Calculated properties

rev-vdW-DF2 run on MoOBr3(ads) → MoOBr2(ads) + Br(ads) on the Mo(110) surface (remark: this method puts whole depositions too far uphill) finished: reaction energy (each species adsorbed separately) = -0.09 eV
RPBE-D3//r²SCAN+rVV10 run on (2,4-dimethylpentadienyl)(ethylcyclopentadienyl)ruthenium adsorbed on hydroxylated monoclinic ZrO2(-111), with 4.5 bridging OH per nm², coverage 0.75 per nm², intact (remark: not checked against measurements) finished: adsorption energy (negative if bound) = -1.04 eV
RPBE-D3//r²SCAN+rVV10 run on Cl2/β-Ga2O3(010) (clean surface), coverage 0.73 per nm², intact (remark: not checked against measurements; the surface is metastable, as it has a lower form; at best metastable, as a reacted form is lower in r2SCAN+rVV10) finished: adsorption energy (negative if bound) = -0.63 eV
DFT-PBEsol run on a 3-atom Sn cluster on bare cubic TaN(100), distorted, lowest flat-lying form (remark: a soft, vacancy-free slab, unlike the real crystal) finished: shortest Sn-Sn distance within the cluster = 3.05 Å, shortest distance to a surface N atom = 2.29 Å, net Bader charge on the cluster = 0.21 e, net Hirshfeld spin moment on the cluster = 0.0 μB, adhesion energy against the free cluster frozen in this shape (positive if bound) = 5.90 eV
rev-vdW-DF2//r²SCAN+rVV10 run on a-Si3N4 slab terminated by NH2 (4.3 nm⁻²) and NH (4.3 nm⁻²), (cyclopentadienyl)tris(dimethylamido)hafnium adsorbed on a full inhibitor layer of hexafluoroacetylacetone (enol) (bound by Hhfac + NH2* → C5HO2F6* + NH3; 1.7 per nm²), less one molecule per cell,, 1.16 nm² cell (remark: not checked against measurements; one patch of a glass that a learned potential made; the slab has a lower form) finished: molecular adsorption energy (negative if bound) = -0.97 eV
scalar-relativistic PBE0 run on isolated He⁰–Cr⁰ atom pair, lowest electronic state found, head-on collision, by centre-of-mass energy (remark: not checked against measurements) finished: distance of closest approach (at 1000 eV) = 0.2157 Å, distance of closest approach (at 3000 eV) = 0.1133 Å
HSE06-D3(BJ)//r²SCAN+rVV10 run on amorphous SiO2 surface with an OH density of 4.1 nm⁻², reaction OH* + ethanedithiol → C2H5S2* + H2O (ethanedithiol = 1,2-ethanedithiol), 1.45 nm² cell (remark: r2SCAN+rVV10 missed its lab check on barriers; one patch of a glass that a learned potential made; the slab has a lower form) finished: activation barrier (from the adsorbed state) = 1.69 eV, transition-state energy (relative to the separated reactants) = 0.67 eV
DFT (r2SCAN) run on cubic boron nitride [F-43m], thallium on a boron site at a coherent twin boundary (CTB) on (111), a rotation twin, charge 0 (remark: not checked against measurements) finished: segregation energy (on the site nearest the fault plane, negative if bound) = -0.271 eV, segregation energy (on the lowest site near the fault, negative if bound) = -0.280 eV, change in the fault energy per 1% of sites (estimated for a dilute random solution) = -6.9 mJ/m²
r²SCAN on HSE06 geometries run on 4H-silicon carbide [P63mc], Fe interstitial defect (Fe_i), 4H polytype, charge +1, spin 3/2, about C3v symmetry, nucleus: Si with 4 C at 1.81 to 2.01 Å and 1 Fe at 2.15 Å, 2.15 Å from the atom with the most spin, mean of 3 alike finished: net spin on the atom (in its Voronoi cell) = 0.011 electrons
DFT (r2SCAN) run on WSi2 [I4/mmm] finished: mean Bader charge of W = 0.08 e, mean Bader charge of Si = -0.04 e
optB88-vdW//r²SCAN+rVV10 run on amorphous WO3 with 4.1 OH per nm² (a model of tungsten's native oxide), reaction BuPO3H2 → PC4H11O3(H)* (in which the surface's O-H bond parts, with what it took from the surface in brackets; BuPO3H2 = butylphosphonic acid), 1.46 nm² cell (remark: not checked against measurements; one patch of a glass that a learned potential made) finished: reaction energy (from the separated reactants to the adsorbed products) = -1.79 eV
PBE0-D3(BJ)//ωB97X-D3(BJ) run on the gas-phase dissociative ionization e⁻ + GaMe(OEt) → Ga(OEt) + CH3⁺ + 2 e⁻ (remark: not checked against measurements) finished: thermochemical threshold energy at 0 K = 10.93 eV
RPBE//rev-vdW-DF2 run on the reaction Si2* → 2 Si* on Si-terminated IrSi(011) (axes b < a < c) finished: activation barrier from the adsorbed reactant = 0.17 eV
rev-vdW-DF2//r²SCAN+rVV10 run on bare Cu(111), bis(cyclopentadienyl)cobalt adsorbed on a full inhibitor layer of butanethiol (bound by BuSH → C4H9S* + ½ H2; 6.1 per nm²), less one molecule per cell,, 1.48 nm² cell (remark: not checked against measurements) finished: molecular adsorption energy (negative if bound) = -0.40 eV
ωB97M-V/C-PCM//B3LYP-D4 run on aqueous cleavage of the Si-O bond of SiF3-OSO2OH (a cluster model of SiO2 in sulfuric acid) by OH⁻, 3 further explicit waters, etchant at 1 mol/L, associative path (remark: this method missed its lab check; the change with temperature is unreliable) finished: log10 of the Eyring rate per bond in s⁻¹ (80 °C, 1 mol/L of etchant) = 9.7
transition-state theory on rev-vdW-DF2//r²SCAN+rVV10 run on clean W(110), reaction CHO2* → CHO* + O* at a full inhibitor layer of HCOOH (bound by HCOOH → CHO2* + ½ H2; 7.4 per nm²), 1.48 nm² cell (remark: r2SCAN+rVV10 missed its lab check on layers' densities and losses; a higher saddle may lie on the way; the loss may only thin the layer; the product can fall back, so it assumes a further step that takes 1 s; the products may lie far above their lowest places; with estimated vibrations) finished: log10 of the net rate per site in s⁻¹, ignoring competing reactions (150 °C) = -18.1, log10 of the net rate per site in s⁻¹, ignoring competing reactions (250 °C) = -14.7, log10 of the net rate per site in s⁻¹, ignoring competing reactions (350 °C) = -12.4, log10 of the net rate per site in s⁻¹, ignoring competing reactions (450 °C) = -10.8